{"formula": "orthorhombic AcTe3", "sg": "Cmcm", "xc": "r2SCAN+D4", "bulk modulus [GPa]": 39}